First-principles data

We ran WC on tetragonal Al2B3N5 (space group I-4m2, tetragonal) and found that its computed lowest direct bandgap is 3.214 eV. We ran LDA on IF (space group Cmcm) and found that its computed lowest direct bandgap is 0.619 eV. We ran B1WC on monoclinic Ag2SnPbBr6 (space group Cm, monoclinic) (ε_biax = +2% in the (001) plane) and found that its computed lowest direct bandgap is 3.676 eV. We ran HSE06 on MgTlO6I (space group P312) (at 8 GPa) and found that its computed lowest direct bandgap is 2.829 eV. We ran GGA-PBEsol on Ca2Zn2O2SeTe (space group P3m1) and found that its computed lowest direct bandgap is 0.847 eV. We ran DSH on Mg3NP (space group Pm-3m) and found that its computed lowest direct bandgap is 2.671 eV. When B2NP (space group R3m) (+1.5% biaxial strain in the (10-10) plane) is calculated with GFN1-xTB (tight binding), the computed lowest direct bandgap is 0.981 eV. We ran HSE06 on orthorhombic Cs2CaI3Cl (space group Immm, orthorhombic) and found that its computed lowest direct bandgap is 5.132 eV.